According to r²SCAN+D3, La3SbO4Cl4 in P4mm has a formation enthalpy of -3.03 eV atom⁻¹.
At the r²SCAN+U level, KFe₂OF₅ in P4/mmm, No. 123 shows a formation enthalpy of -2.54 eV atom⁻¹.